ωB97M-V/SMD//B3LYP-D4 run on first transition state in the aqueous cleavage of the Si-H bond of SiH(GeH3)2-H (a cluster model of SiGe) by HF, 3 further explicit waters, etchant at 1 mol/L, associative path; at this point: Si-F forms and 2 H transfers finished: Wiberg bond order between the central Si and the leaving H = 0.91, IAO net charge q(Si) of the central atom = 0.57 e, q_IAO(leaving H) = -0.17 e, WBI(Si–F, forming) = 0.27
r2SCAN run on a-InGaZnO4 model prepared by cooling at 270 K/ps, Ga atom (neighbours O at 1.87, 1.92, 1.93, 1.94 and 2.01 Å; nearest metal Ga at 2.79 Å), pristine, quenched model 8 (remark: not checked against measurements; a learned potential made the glass) finished: Ga 1s XPS binding energy shift (initial-state approximation) referenced to the mean of all Ga sites in the defect-free film = -0.29 eV
r2SCAN on r2SCAN+rVV10 geometries run on bare NiAl(110), C atom (in C4H10Ga; bonded to 2 H, C and Ga; one of 2 alike) of reacted GaEt3 (split into C4H10Ga (on Al and Ni) and C2H5 (on Al and Ni)), coverage 1.08 per nm² (remark: other products may be lower) finished: ground-state Bader charge of C = -0.30 e, Bader charge on core-ionised C, counting the hole's positive charge = -1.17 e, number of electrons gained by the adsorbate on core-hole formation from Bader analysis, which overestimates the charge transfer = 0.62
ωB97X-D3(BJ) run on gaseous InCl3(AsH3), name: (arsine)trichloroindium finished: zero-point energy correction = 0.768 eV, lowest normal-mode frequency (harmonic) = 36 1/cm, highest harmonic vibrational frequency = 2368 1/cm
r2SCAN+rVV10 run on Mo(110) + (2×1)-O(3-fold hollow) at θ = 1/2, reaction Hf(NMe2)4 → Hf(NMe2)3* + NMe2* (Hf(NMe2)4 = tetrakis(dimethylamido)hafnium), 1.12 nm² of surface per supercell (remark: this method missed its lab check on barriers; from a constrained structure, not a true saddle) finished: transition-state energy relative to the separated reactants = 0.24 eV
r2SCAN run on a-InZnO (In:Zn = 2:1), In atom (neighbours O at 2.01, 2.10, 2.11 and 2.15 Å; nearest metal In at 3.33 Å; 2.13 Å from the defect) at an O vacancy (charge +2; the missing O was bonded to 3 In; nearest metals In at 2.1 Å, In at 2.6 Å, In at 3.4 Å, In at 3.5 Å and In at 3.5 Å) (remark: not checked against measurements; a learned potential made the glass; without the cell's charged background, about 0.2 eV higher per unit of positive charge; with the core hole its sign may differ) finished: In 1s XPS binding energy shift (initial-state approximation) referenced to the mean of all In sites in the defect-free film = 0.53 eV, initial-state ΔBE(In 1s) vs. the same atom without the defect = 0.65 eV
r2SCAN run on Ir (Fm-3m), Al-O pair (Al on Ir's site and O off-centre on a vacant Ir site), 108-site supercell (remark: this method missed its lab check on indium's pairs in Cu and Ag; may include binding to the vacancy beside O) finished: Eb of the most stable configuration found (Eb > 0 for attraction) = 0.940 eV
r2SCAN+rVV10 run on (10-10) face of AlN whose topmost Al atoms each carry one OH and whose topmost N atoms each carry one H, band of the torsion of OH bonded to Al (6 modes per cell), computational cell 0.9 nm² in area (remark: less sure, as it couples to atoms that were held) finished: position of the band's lowest-lying mode in the harmonic approximation = 512 1/cm, position of the band's highest-lying mode in the harmonic approximation = 535 1/cm
PBEsol run on hexagonal La10 O3 Si8 (P6/mmm), r2SCAN-relaxed structure finished: ρ₀λ product along a (constant mean free path approximation) = 35.6 ×10⁻¹⁶ Ω m², product of bulk resistivity and electron mean free path for current along c, with constant mean free path = 28.3 ×10⁻¹⁶ Ω m², ρ×λ figure of merit (constant mean free path, from the isotropic average of the conductivity tensor) = 32.8 ×10⁻¹⁶ Ω m²
PBEsol run on pseudomorphic Ta on Pd(111) (remark: the same calculation in r2SCAN+rVV10 missed its lab check on wetting) finished: formation energy per atom of monolayer 1 relative to the unstrained bulk metal (negative = wetting) = 0.28 eV, per-atom energy of added monolayer 2 with the unstrained bulk metal as zero = 0.04 eV, per-atom energy of added monolayer 3 with the unstrained bulk metal as zero = 0.31 eV, Δγ for the first monolayer, bulk-metal reference = 0.69 J/m², adsorption energy per atom of the first monolayer, free-atom reference (positive = exothermic) = 8.65 eV, burial energy per atom of the first monolayer, below the substrate's top layer = -1.15 eV
HSE06 on r2SCAN geometries run on amorphous Ga-Zn oxide (Ga:Zn = 1:1), Zn atom (bonded to 4 O; 3.70 Å from the defect) at an O vacancy holding one H (charge -1; as H on metal; the missing O was bonded to 3 Ga; nearest metals Ga at 1.8 Å, Ga at 1.9 Å, Ga at 2.3 Å, Zn at 3.1 Å and Zn at 3.2 Å) (remark: such values missed their lab check; a learned potential made the glass; metals trap two of the electrons, and in HSE06 such forms are almost never as stable as charge +1) finished: ⁶⁷Zn C_Q = 22.5 MHz
optB88-vdW//rev-vdW-DF2 run on CO adsorbed on Ru(10-15) already carrying 8.9 O adatoms per square nanometre, slab area 1.35 × 10⁻¹⁴ cm² per cell (remark: the same calculation in rev-vdW-DF2 missed its lab check on clean surfaces; the search may have missed a lower arrangement of the layer) finished: adsorption energy E_ads (negative = bound) = -1.46 eV, change in adsorbate binding energy from the clean surface (positive = weakened, negative = strengthened) = 0.57 eV
r2SCAN + spin-orbit coupling run on AuCu3-type ScGa3 (remark: not checked against measurements) finished: ρλ at constant λ = 9.25 ×10⁻¹⁶ Ω m²
ωB97M-V//ωB97X-D3(BJ) run on pre-reactive complex for gas-phase ligand exchange between AlF3 and Si2H6 to form AlHF2 and SiH3SiH2F, S = 0 (remark: not checked against measurements) finished: enthalpy relative to the separated reactants at 298 K = -39.3 kJ mol⁻¹
HSE06 run on alpha-gallium nitride, F_i-V_Ga pair, charge +1, spin 3/2, about C3v symmetry, nucleus: Ga with 4 N at 1.94 to 1.95 Å, 3.46 Å from the atom with the most spin, mean of 3 alike (remark: a state with opposed spins is lower; the ground state is unsure; the isotropic part lacks core polarization) finished: gallium-69 hyperfine parameter along the principal axis of weakest coupling = -1.92 MHz, gallium-69 hyperfine parameter along the principal axis of second-strongest coupling = -2.49 MHz, principal value of A(⁶⁹Ga) with the greatest magnitude = -2.63 MHz
rev-vdW-DF2//r2SCAN+rVV10 run on AlMe3 adsorbed on amorphous SiO2 with 4.1 OH per nm², coverage 0.69 per nm², reacted: split into AlC2H6 (on O) and CH3 (on Si), 1 Al-C bond opened (remark: the same calculation in r2SCAN+rVV10 missed its lab check; one small patch, and a learned potential made the glass; counts from the monomer, though the vapour can be largely dimers; the surface is metastable, as it has a lower form; other products may be lower) finished: E_ads for reactive adsorption from the gas phase (negative if exothermic) = -2.14 eV